Simulation summary

When Na2H2PCl (Amm2) is calculated with PBE+D3(BJ), the formation energy is -0.63 eV per atom.
We ran MACE-MPA-0 (machine-learned potential) on ordered Ta$_{0.5}$Nb$_{0.5}$W (P2/m, No. 10) and found that its formation energy is -0.06 eV per atom.
We ran DFT-r2SCAN on RbNaSe (F-43m) and found that its formation energy is -1.15 eV per atom.
We ran MACE-MPA-0 (machine-learned potential) on RhNiAl$_{2}$ (P4/mmm, No. 123) and found that its formation energy is -0.87 eV per atom.
We ran LAK on NaV2O5 (Pmmn) (remark: doubtful: it includes the strain energy of another functional's geometry) and found that its formation energy is -2.64 eV per atom.
We ran DFT-PBEsol on Ag3AuCu2Sn2 (Amm2) and found that its formation energy is -0.01 eV per atom.
When TaVCrC (P$\bar{3}$m1, No. 164) is calculated with DFT (LDA), the formation energy is -0.09 eV per atom.
We ran PBE+D3(BJ) on LiBeBi (P4/nmm, No. 129) and found that its formation energy is -0.05 eV per atom.
When In$_{2}$GaAlO$_{6}$ (Cm, No. 8) is calculated with DFT-PBEsol, the formation energy is -2.00 eV per atom.
When MnP (Pnma, No. 62) is calculated with DFT-PBEsol, the formation energy is -0.74 eV per atom. Experiment gives MnP (Pnma) a formation enthalpy of -113 kJ/mol (B31, 298 K).
We ran DFT-PBEsol on In$_{4}$NP$_{2}$Sb (P$\bar{4}$m2, No. 115) (remark: doubtful: it includes the strain energy of another functional's geometry) and found that its formation energy is 0.02 eV per atom.
We ran rSCAN on ordered Hg$_{0.5}$Mg$_{0.5}$S (P3m1, No. 156) and found that its formation energy is -0.96 eV per atom.
We ran MACE-MPA-0 (machine-learned potential) on ZnSn$_{3}$S$_{4}$ (R$\bar{3}$m, No. 166) and found that its formation energy is -0.39 eV per atom.
We ran DFT-r2SCAN on Co$_{2}$Pt$_{2}$SiGe (P$\bar{6}$m2, No. 187) (remark: doubtful: it includes the strain energy of another functional's geometry) and found that its formation energy is -0.24 eV per atom.
We ran DFT-r2SCAN on a freestanding sheet of HfMoS$_{4}$ (remark: doubtful: it includes the strain energy of another functional's geometry) and found that its formation energy is -1.15 eV per atom.
When NbSiC$_{2}$ (P3m1, No. 156) is calculated with PET-OMat-S (machine-learned potential), the formation energy is 0.08 eV per atom.
We ran DFT-PBE on SiMoN$_{2}$ (R$\bar{3}$m, No. 166) (remark: doubtful: it includes the strain energy of another functional's geometry) and found that its formation energy is -0.42 eV per atom.
We ran r2SCAN+rVV10 on FeCo$_{2}$PtNi$_{4}$ (P$\bar{4}$m2, No. 115) (remark: doubtful: it includes the strain energy of another functional's geometry) and found that its formation energy is -0.08 eV per atom.
When In$_{2}$AuSb$_{3}$ (Cm, No. 8) (atomic ordering with Cm symmetry) is calculated with PET-OMat-S (machine-learned potential), the formation energy is -0.01 eV per atom.
We ran DFT-PBEsol on Pb$_{2}$OF$_{5}$ (C2/m, No. 12) and found that its formation energy is -1.83 eV per atom.
We ran DFT (LDA) on Sn2Si3C4Ge (R3m) and found that its formation energy is 0.45 eV per atom.
When Cd$_{3}$S$_{2}$Se (P3m1, No. 156) is calculated with DFT-PBEsol, the formation energy is -0.59 eV per atom.
When Co$_{2}$PtNiSi$_{4}$ (Pm, No. 6) is calculated with DFT-PBE, the formation energy is -0.54 eV per atom.
We ran DFT-PBE on LuTaO$_{4}$ (Pmn2$_{1}$, No. 31) (remark: doubtful: it includes the strain energy of another functional's geometry) and found that its formation energy is -3.20 eV per atom.